First-principles data

According to ωB97X-D3(BJ), PtF<sub>6</sub> + CH<sub>3</sub>SH → Pt(CH<sub>3</sub>S)F<sub>5</sub> + HF (gas-phase protonolysis) has a Pt-F distance (reacting bond in the first reactant) of 1.82 Å, a Pt-F Mayer bond order (reacting bond in the first reactant) of 0.93, a Hirshfeld charge on the Pt in the first reactant of 1.05 e, a H-S distance (reacting bond in the second reactant) of 1.34 Å and a H-S Mayer bond order (reacting bond in the second reactant) of 0.98.
According to ωB97X-D3(BJ), Pt(CH<sub>3</sub>)F(CO)<sub>2</sub> + HF → PtF<sub>2</sub>(CO)<sub>2</sub> + CH<sub>4</sub> (gas-phase protonolysis) has a Pt-F distance (new bond in the first product) of 1.92 Å, a Pt-F Mayer bond order (new bond in the first product) of 0.69, a Hirshfeld charge on the Pt in the first product of 0.44 e, a H-C distance (new bond in the second product) of 1.10 Å and a H-C Mayer bond order (new bond in the second product) of 1.00.
At the ωB97X-D3(BJ) level, the entrance-channel complex of the gas-phase PtH<sub>3</sub>F<sub>3</sub> + BH<sub>3</sub> → PtH<sub>4</sub>F<sub>2</sub> + BH<sub>2</sub>F exchange reaction (S = 1) shows a Pt-F distance (bond that the reaction breaks) of 2.35 Å, a Pt-F Mayer bond order (bond that the reaction breaks) of 0.09, a B-H distance (bond that the reaction breaks) of 1.28 Å, a B-H Mayer bond order (bond that the reaction breaks) of 0.67, a Pt-H distance (bond that the reaction forms) of 3.24 Å and a Pt-H Mayer bond order (bond that the reaction forms) of 0.00.